We ran time-dependent r²SCAN on chalcopyrite BeCN2 (I-42d) and found that its main peak position of the TDDFT energy-loss function is 31.1 eV.

We ran DFT (r2SCAN) on ZnSc$_{15}$N$_{16}$ (Im$\bar{3}$m) and found that its atomic volume is 11.3 Å^3/atom.